Calculated properties

r²SCAN predicts that MgSr2As2 (Cmc2_1, orthorhombic) has a r²SCAN bandgap excluding SOC of 1.59 eV. r²SCAN gives CH8N10 (P-1) a r²SCAN bandgap excluding SOC of 4.94 eV. r²SCAN gives Sn2CaP2 (P6_3/mmc, hexagonal) a r²SCAN bandgap excluding SOC of 0.60 eV. r²SCAN predicts that CeSrNa2O4 (P2/m, monoclinic) has a r²SCAN bandgap excluding SOC of 2.44 eV. r²SCAN predicts that HfSc2CaS6 (R3, rhombohedral) has a r²SCAN bandgap excluding SOC of 2.21 eV. r²SCAN predicts that As4S5 (P2_1/m, monoclinic) has a r²SCAN bandgap excluding SOC of 1.98 eV. r²SCAN gives AlInZnTe2Se2 (P1, triclinic) a r²SCAN bandgap excluding SOC of 1.75 eV. r²SCAN gives C2H6N8O3 (P-1, triclinic) a r²SCAN bandgap excluding SOC of 2.04 eV. r²SCAN predicts that Al2InCsCl8 (R-3, rhombohedral) has a r²SCAN bandgap excluding SOC of 4.52 eV. r²SCAN gives AlAuK2Cl6 (C2, monoclinic) a r²SCAN bandgap excluding SOC of 4.33 eV. r²SCAN gives Sb2O6S (P2_12_12, orthorhombic) a r²SCAN bandgap excluding SOC of 4.49 eV. r²SCAN gives HgCs4As2 (R-3m, rhombohedral) a r²SCAN bandgap excluding SOC of 1.00 eV.